{"formula": "La3NiIr2Zn3", "sg": "P-62m, No. 189", "xc": "PET-OMat-S (machine-learned potential)", "GH [GPa]": 28.30, "Hill Young's modulus EH [GPa]": 76.39, "stiffness matrix element C11 [GPa]": 107.4, "stiffness matrix element C12 [GPa]": 62.15, "stiffness matrix element C13 [GPa]": 74.45, "stiffness matrix element C33 [GPa]": 138.9}
{"formula": "Sc6As2PSb3", "sg": "C2/m, No. 12", "xc": "MACE-MPA-0 (machine-learned potential)", "GH [GPa]": 44.00, "Hill Young's modulus EH [GPa]": 110.2, "highest zone-center phonon frequency of the computed cell [cm^-1]": 282.4, "alloy formation enthalpy from the R-3m parent compounds Sc2AsSb and Sc2PSb [meV per atom]": 2.382, "isotropic Poisson ratio (VRH)": 0.253, "polycrystalline longitudinal sound velocity [km s⁻¹]": 5.161}
{"formula": "Co4Ni3", "sg": "P6_3/m, No. 176", "xc": "PET-OMat-S (machine-learned potential)", "GH [GPa]": 93.89, "Hill Young's modulus EH [GPa]": 238.8, "stiffness matrix element C11 [GPa]": 311.6, "stiffness matrix element C12 [GPa]": 119.2, "stiffness matrix element C13 [GPa]": 88.68, "stiffness matrix element C33 [GPa]": 352.2}
{"formula": "AgAuNi6In2", "sg": "Cm, No. 8", "xc": "SevenNet-0 (machine-learned potential)", "GH [GPa]": 27.17, "Hill Young's modulus EH [GPa]": 76.27, "highest zone-center phonon frequency of the computed cell [cm^-1]": 283.8, "alloy formation enthalpy from the P-1 parent compounds AgNi3In and AuNi3In [meV per atom]": -0.866, "isotropic Poisson ratio (VRH)": 0.403, "polycrystalline longitudinal sound velocity [km s⁻¹]": 4.032}
{"formula": "Li2BeGeSe4", "sg": "I-4, No. 82", "xc": "MACE-MPA-0+D3(BJ) (machine-learned potential)", "GH [GPa]": 18.92, "Hill Young's modulus EH [GPa]": 49.88, "stiffness matrix element C11 [GPa]": 68.42, "stiffness matrix element C12 [GPa]": 27.78, "stiffness matrix element C13 [GPa]": 41.46, "stiffness matrix element C33 [GPa]": 52.77}
{"formula": "Nb2Au12ZnNi", "sg": "I4/mmm, No. 139", "xc": "PET-OMat-S (machine-learned potential)", "GH [GPa]": 19.23, "Hill Young's modulus EH [GPa]": 55.18, "highest zone-center phonon frequency of the computed cell [cm^-1]": 150.8, "isotropic Poisson ratio (VRH)": 0.435, "polycrystalline longitudinal sound velocity [km s⁻¹]": 3.238, "transverse elastic wave velocity in the polycrystal [km s⁻¹]": 1.098}
{"formula": "Ru2CoNiGe4", "sg": "Cm, No. 8", "xc": "PET-OMat-S (machine-learned potential)", "GH [GPa]": 66.06, "Hill Young's modulus EH [GPa]": 173.7, "isotropic Poisson ratio (VRH)": 0.315, "polycrystalline longitudinal sound velocity [km s⁻¹]": 5.288, "transverse elastic wave velocity in the polycrystal [km s⁻¹]": 2.748, "elastic Debye temperature θD [K]": 375.6}
{"formula": "Sc2AgGa2", "sg": "P4/mbm, No. 127", "xc": "MACE-MPA-0 (machine-learned potential)", "GH [GPa]": 47.00, "Hill Young's modulus EH [GPa]": 117.1, "stiffness matrix element C11 [GPa]": 137.4, "stiffness matrix element C12 [GPa]": 40.94, "stiffness matrix element C13 [GPa]": 58.12, "stiffness matrix element C33 [GPa]": 103.0}
{"formula": "Zr3TiW2Si4", "sg": "Amm2, No. 38", "xc": "PET-OMAD-S (machine-learned potential)", "GH [GPa]": 97.25, "Hill Young's modulus EH [GPa]": 244.1, "highest zone-center phonon frequency of the computed cell [cm^-1]": 467.5, "alloy formation enthalpy from the P4/mbm parent compounds Ti2WSi2 and Zr2WSi2 [meV per atom]": 16.43, "isotropic Poisson ratio (VRH)": 0.255, "polycrystalline longitudinal sound velocity [km s⁻¹]": 5.983}
{"formula": "Yb4H4BrCl3", "sg": "I4mm, No. 107", "xc": "GGA-PBEsol", "remark": "doubtful: it relaxed to a cell whose proportions differ from the given one's by over 8%", "GH [GPa]": 25.73, "Hill Young's modulus EH [GPa]": 63.37, "highest zone-center phonon frequency of the computed cell [cm^-1]": 1051, "alloy formation enthalpy from the P4/nmm parent compounds YbHCl and YbHBr [meV per atom]": 7.754, "isotropic Poisson ratio (VRH)": 0.231, "polycrystalline longitudinal sound velocity [km s⁻¹]": 3.113}
{"formula": "LaMnTiGe2", "sg": "I-4m2, No. 119", "xc": "MACE-MPA-0 (machine-learned potential)", "GH [GPa]": 48.37, "Hill Young's modulus EH [GPa]": 121.9, "stiffness matrix element C11 [GPa]": 132.9, "stiffness matrix element C12 [GPa]": 53.42, "stiffness matrix element C13 [GPa]": 64.57, "stiffness matrix element C33 [GPa]": 132.6}
{"formula": "La3YO6", "sg": "Cm, No. 8", "xc": "GGA-PBEsol", "GH [GPa]": 31.58, "Hill Young's modulus EH [GPa]": 87.35, "alloy formation enthalpy from the P-3m1 parent compounds La2O3 and Y2O3 [meV per atom]": 17.16, "isotropic Poisson ratio (VRH)": 0.383, "polycrystalline longitudinal sound velocity [km s⁻¹]": 5.053, "transverse elastic wave velocity in the polycrystal [km s⁻¹]": 2.199}
{"formula": "Cs2ScAgF6", "sg": "Fm-3m, No. 225", "xc": "SevenNet-l3i5 (machine-learned potential)", "GH [GPa]": 12.65, "Hill Young's modulus EH [GPa]": 34.42, "isotropic Poisson ratio (VRH)": 0.360, "polycrystalline longitudinal sound velocity [km s⁻¹]": 3.526, "transverse elastic wave velocity in the polycrystal [km s⁻¹]": 1.648, "elastic Debye temperature θD [K]": 207.1}
{"formula": "MoCo4", "sg": "C2/m", "xc": "CHGNet 0.3.0 (machine-learned potential)", "GH [GPa]": 74.38, "Hill Young's modulus EH [GPa]": 200.4, "stiffness matrix element C11 [GPa]": 291.3, "stiffness matrix element C12 [GPa]": 166.6, "stiffness matrix element C13 [GPa]": 194.7, "stiffness matrix element C33 [GPa]": 275.1}
{"formula": "La2SbSe", "sg": "R-3m, No. 166", "xc": "SevenNet-0 (machine-learned potential)", "GH [GPa]": 19.89, "Hill Young's modulus EH [GPa]": 53.68, "stiffness matrix element C11 [GPa]": 87.23, "stiffness matrix element C12 [GPa]": 42.16, "stiffness matrix element C13 [GPa]": 51.02, "stiffness matrix element C33 [GPa]": 71.78}
{"formula": "CaMgAg5", "sg": "I-4m2, No. 119", "xc": "PET-OMAD-S (machine-learned potential)", "GH [GPa]": 27.17, "Hill Young's modulus EH [GPa]": 72.47, "stiffness matrix element C11 [GPa]": 109.5, "stiffness matrix element C12 [GPa]": 62.53, "stiffness matrix element C13 [GPa]": 44.71, "stiffness matrix element C33 [GPa]": 131.4}
{"formula": "Pd7Au3", "sg": "C2/m, No. 12", "xc": "EAM (force field)", "GH [GPa]": 40.27, "Hill Young's modulus EH [GPa]": 112.5, "isotropic Poisson ratio (VRH)": 0.396, "polycrystalline longitudinal sound velocity [km s⁻¹]": 4.031, "transverse elastic wave velocity in the polycrystal [km s⁻¹]": 1.671, "elastic Debye temperature θD [K]": 226.4}
{"formula": "Lu3ScCS3", "sg": "Amm2, No. 38", "xc": "PET-OMAD-S (machine-learned potential)", "GH [GPa]": 59.16, "Hill Young's modulus EH [GPa]": 148.4, "highest zone-center phonon frequency of the computed cell [cm^-1]": 464.6, "alloy formation enthalpy from the Cmmm parent compounds Sc4CS3 and Lu4CS3 [meV per atom]": 16.39, "isotropic Poisson ratio (VRH)": 0.255, "polycrystalline longitudinal sound velocity [km s⁻¹]": 4.720}
{"formula": "Cs2ZnSbH", "sg": "P2_1/m, No. 11", "xc": "PET-OMat-S (machine-learned potential)", "GH [GPa]": 6.21, "Hill Young's modulus EH [GPa]": 16.11, "highest zone-center phonon frequency of the computed cell [cm^-1]": 1226, "isotropic Poisson ratio (VRH)": 0.296, "polycrystalline longitudinal sound velocity [km s⁻¹]": 2.304, "transverse elastic wave velocity in the polycrystal [km s⁻¹]": 1.239}
{"formula": "YLuBiSbO8", "sg": "C2, No. 5", "xc": "HSE06 hybrid DFT", "GH [GPa]": 67.15, "Hill Young's modulus EH [GPa]": 175.4, "alloy formation enthalpy from the C2 parent compounds YLuBi2O8 and YLuSb2O8 [meV per atom]": 6.541, "isotropic Poisson ratio (VRH)": 0.306, "polycrystalline longitudinal sound velocity [km s⁻¹]": 5.489, "transverse elastic wave velocity in the polycrystal [km s⁻¹]": 2.901}
{"formula": "Nb6Mo5Ru", "sg": "Immm", "xc": "MACE-MPA-0 (machine-learned potential)", "GH [GPa]": 88.62, "Hill Young's modulus EH [GPa]": 238.6, "isotropic Poisson ratio (VRH)": 0.346, "polycrystalline longitudinal sound velocity [km s⁻¹]": 6.332, "transverse elastic wave velocity in the polycrystal [km s⁻¹]": 3.070, "elastic Debye temperature θD [K]": 401.4}
{"formula": "calcium ruthenium trioxide", "sg": "R-3c, No. 167", "xc": "r2SCAN meta-GGA", "remark": "doubtful", "GH [GPa]": 40.82, "Hill Young's modulus EH [GPa]": 114.5, "stiffness matrix element C11 [GPa]": 336.8, "stiffness matrix element C12 [GPa]": 173.2, "stiffness matrix element C13 [GPa]": 136.9, "stiffness matrix element C33 [GPa]": 235.9}
{"formula": "SnZnS2", "sg": "P6_3mc, No. 186", "xc": "rVV10", "GH [GPa]": 16.08, "Hill Young's modulus EH [GPa]": 42.60, "stiffness matrix element C11 [GPa]": 75.70, "stiffness matrix element C12 [GPa]": 35.68}
{"formula": "Mg2Zn2SnSiO8", "sg": "C2/m, No. 12", "xc": "SevenNet-0 (machine-learned potential)", "GH [GPa]": 55.45, "Hill Young's modulus EH [GPa]": 148.0, "highest zone-center phonon frequency of the computed cell [cm^-1]": 650.4, "alloy formation enthalpy from the Imma parent compounds MgZnSnO4 and MgZnSiO4 [meV per atom]": 22.15, "isotropic Poisson ratio (VRH)": 0.334, "polycrystalline longitudinal sound velocity [km s⁻¹]": 6.795}
{"formula": "SiSbTe3", "sg": "R-3, No. 148", "xc": "SevenNet-l3i5+D3(BJ) (machine-learned potential)", "GH [GPa]": 15.24, "Hill Young's modulus EH [GPa]": 38.98, "stiffness matrix element C11 [GPa]": 55.65, "stiffness matrix element C12 [GPa]": 20.22, "stiffness matrix element C13 [GPa]": 18.69, "stiffness matrix element C33 [GPa]": 41.10}
{"formula": "Mg3CdIr4Rh4Al4", "sg": "P-43m, No. 215", "xc": "PET-OMat-S (machine-learned potential)", "GH [GPa]": 88.84, "Hill Young's modulus EH [GPa]": 227.9, "highest zone-center phonon frequency of the computed cell [cm^-1]": 362.8, "alloy formation enthalpy from the F-43m parent compounds MgIrRhAl and CdIrRhAl [meV per atom]": 0.114, "isotropic Poisson ratio (VRH)": 0.283, "polycrystalline longitudinal sound velocity [km s⁻¹]": 5.274}
{"formula": "MoPtPdNi", "sg": "P4mm, No. 99", "xc": "PET-OMat-S (machine-learned potential)", "GH [GPa]": 83.68, "Hill Young's modulus EH [GPa]": 221.5, "stiffness matrix element C11 [GPa]": 360.9, "stiffness matrix element C12 [GPa]": 112.1, "stiffness matrix element C13 [GPa]": 167.8, "stiffness matrix element C33 [GPa]": 269.6}
{"formula": "Ni6TiSi2Ge2", "sg": "Amm2, No. 38", "xc": "MACE-MPA-0 (machine-learned potential)", "GH [GPa]": 62.38, "Hill Young's modulus EH [GPa]": 166.1, "highest zone-center phonon frequency of the computed cell [cm^-1]": 391.4, "alloy formation enthalpy from the P-6m2 parent compounds Ni6TiGe4 and Ni6TiSi4 [meV per atom]": -18.16, "isotropic Poisson ratio (VRH)": 0.332, "polycrystalline longitudinal sound velocity [km s⁻¹]": 5.840}
{"formula": "VTlF2", "sg": "R-3m, No. 166", "xc": "CHGNet 0.3.0 (machine-learned potential)", "GH [GPa]": 7.47, "Hill Young's modulus EH [GPa]": 20.24, "stiffness matrix element C11 [GPa]": 87.27, "stiffness matrix element C12 [GPa]": 36.59, "stiffness matrix element C13 [GPa]": 9.74, "stiffness matrix element C33 [GPa]": 13.36}
{"formula": "Ti2Ru6C", "sg": "Fm-3m, No. 225", "xc": "MACE-MPA-0 (machine-learned potential)", "GH [GPa]": 77.53, "Hill Young's modulus EH [GPa]": 211.5, "stiffness matrix element C11 [GPa]": 343.6, "stiffness matrix element C12 [GPa]": 216.4, "stiffness matrix element C44 [GPa]": 88.49, "highest zone-center phonon frequency of the computed cell [cm^-1]": 599.0}
{"formula": "copper germanium selenide", "sg": "Cmc2_1, No. 36", "xc": "MACE-MPA-0 (machine-learned potential)", "GH [GPa]": 20.16, "Hill Young's modulus EH [GPa]": 53.86, "highest zone-center phonon frequency of the computed cell [cm^-1]": 239.4, "isotropic Poisson ratio (VRH)": 0.336, "polycrystalline longitudinal sound velocity [km s⁻¹]": 3.874, "transverse elastic wave velocity in the polycrystal [km s⁻¹]": 1.927, "lab value": "Cu2GeSe3 (Imm2): transverse speed of sound = 2.41 km/s (298 K, ultrasonic); Cu2GeSe3 (high-temperature cubic, F-43m): longitudinal speed of sound = 4.02 km/s (polycrystal, ultrasonic)"}
{"formula": "Sn3SiO8", "sg": "Immm, No. 71", "xc": "SevenNet-l3i5 (machine-learned potential)", "GH [GPa]": 90.26, "Hill Young's modulus EH [GPa]": 232.9, "isotropic Poisson ratio (VRH)": 0.290, "polycrystalline longitudinal sound velocity [km s⁻¹]": 7.016, "transverse elastic wave velocity in the polycrystal [km s⁻¹]": 3.813, "elastic Debye temperature θD [K]": 562.5}